Computed values

compound; case; method; isotropic ¹⁴N hfcc [MHz]; ¹⁴N anisotropic hyperfine constant b (A∥ = a + 2b) [MHz]; ¹⁴N quadrupole coupling constant e²qQ/h [MHz]; quadrupolar asymmetry parameter ηQ; atomic spin population (Voronoi partitioning) [electrons]; l = 0 projected spin population in the atom's PAW sphere [electrons]
AlN; Al-site Ca (Ca(Al)), charge 0, spin 1/2, about Cs symmetry, nucleus: N with 3 Al at 1.90 to 1.94 Å and 1 Ca at 2.22 Å, with the most spin; DFT-HSE06; 23.3; 35.6; 5.08; 0.02; 0.750; 0.018